Computed values

When a N interstitial (N$_{\mathrm{i}}$) in Mo$_4$N$_3$ (Imm2, #44) is calculated with r²SCAN, the binding energy E$_b$ of one inserted N atom is -0.44 eV, the partial atomic volume of a single added N atom is 5.8 Å3 and the Δμ$_{tot}$ of the cell upon incorporation of a single N atom is 0.00 μB.
We ran r²SCAN on interstitial N in Ta6V7 (R-3m) and found that its binding energy E$_b$ of one inserted N atom is 2.07 eV, its partial atomic volume of a single added N atom is 6.3 Å3 and its Δμ$_{tot}$ of the cell upon incorporation of a single N atom is 0.00 μB.
We ran r²SCAN on a N interstitial (N$_{\mathrm{i}}$) in Al$_3$Zr$_5$N (P6$_3$/mcm, #193) (remark: in a cell of 18 atoms) and found that its binding energy E$_b$ of one inserted N atom is 2.12 eV and its partial atomic volume of a single added N atom is 1.0 Å3.
We ran r²SCAN on a N interstitial (N$_{\mathrm{i}}$) in Al$_9$Sr$_5$ (R$\bar{3}$m, #166) (remark: in a cell of 14 atoms) and found that its binding energy E$_b$ of one inserted N atom is 1.25 eV and its partial atomic volume of a single added N atom is 9.6 Å3.
When interstitial N in Co8Ni3 (C2/m) is calculated with r²SCAN, the binding energy E$_b$ of one inserted N atom is -0.87 eV, the partial atomic volume of a single added N atom is 7.1 Å3 and the Δμ$_{tot}$ of the cell upon incorporation of a single N atom is -0.66 μB.
When interstitial N in Sr4Pd5Zn3 (P-6m2) is calculated with r²SCAN, the binding energy E$_b$ of one inserted N atom is -0.60 eV, the partial atomic volume of a single added N atom is 9.1 Å3 and the Δμ$_{tot}$ of the cell upon incorporation of a single N atom is 0.00 μB.
We ran r²SCAN on a N interstitial (N$_{\mathrm{i}}$) in ZrSc$_2$N$_3$ (Immm, #71) and found that its binding energy E$_b$ of one inserted N atom is -3.13 eV, its partial atomic volume of a single added N atom is 10.0 Å3 and its Δμ$_{tot}$ of the cell upon incorporation of a single N atom is 0.00 μB.
We ran r²SCAN on a N interstitial (N$_{\mathrm{i}}$) in VTi$_5$C$_4$ (C2/m, #12) and found that its binding energy E$_b$ of one inserted N atom is 4.64 eV, its partial atomic volume of a single added N atom is 0.4 Å3 and its Δμ$_{tot}$ of the cell upon incorporation of a single N atom is 0.00 μB.